At the DFT-LDA level, WMoS3Te (space group Imm2) (-1.5% biaxial strain in the (010) plane) shows a calculated energy band gap of 0.15 eV. According to DFT (PBE), body-centered cubic nickel has a net spin moment of 0.57 μB/atom. As measured, Ni (bcc, Im-3m) has a saturation moment per atom of 0.52 μB (film under 3.5 nm thick on GaAs(001)). According to DFT-LDA, monoclinic Ga3In4N3Sb4 (space group Cm, no. 8) (external pressure of 1.5 GPa) has a V/N of 21.8 Å³/atom. At the DFT (PBEsol) level, orthorhombic ordered Hf0.75Ti0.25B (space group Cmmm, no. 65) (at the lattice parameters of Hf3TiC4) shows a mean nearest-neighbour distance of 2.233 Å and an average B-site bond length (6 nearest neighbors) of 2.271 Å. At the EAM (force field) level, orthorhombic AlCuTa (space group Amm2, no. 38) (external pressure of 4 GPa) shows a V/N of 14.7 Å³/atom. At the PBE+D3 level, an ultrathin sheet of tin diiodide (SnI2) shows a formation energy per atom of -0.74 eV/atom. According to DFT (PBEsol), rhombohedral PdCo (space group R-3m, no. 166) has a density of states N(E) averaged over approximately EF ± 0.2 eV of 1.103 states/eV per atom, an average band velocity magnitude at EF of 3.505 10⁵ m/s, a degree of spin polarisation around EF of -74.79 % and a largest local spin magnetic moment μ_spin of 1.888 μB. In the lab, PdCo (phase not stated) shows an ordered moment of 2 μB (for Co, neutron diffraction). At the DFT (PBEsol) level, orthorhombic V3NbO8 (space group Cmmm, no. 65) shows a maximum first-shell V–neighbour separation r_max of 1.968 Å. At the DFT (PBE) level, trigonal CrMoC2 (space group P-3m1, no. 164) shows a formation energy per atom of -0.02 eV/atom. According to DFT-LDA, beta-gallium(III) oxide (space group C2/m, no. 12) has a calculated energy band gap of 2.19 eV. In experiments on it, the band gap is 4.9 eV (direct). At the B3PW91 level, 2H-WS2 (space group P63/mmc) shows a calculated energy band gap of 2.03 eV. When it is measured, the band gap is 1.4 eV (indirect, bulk). According to HSEsol, an ultrathin sheet of BiSbSeTe2 (in-plane strain: -1%, biaxial) has an EA of 4.39 eV.